Simulation summary

compound & case & theory & remark & adsorption energy (negative if bound) [eV] \\
\hline
MeNH2 adsorbed on α-quartz SiO2(0001) with 9.7 geminal silanols per nm² & coverage 0.70 per nm², intact & RPA@PBEsol//r2SCAN+rVV10 & the same calculation in CCSD(T)-corrected RPA+rSE missed its lab check & -0.53 \\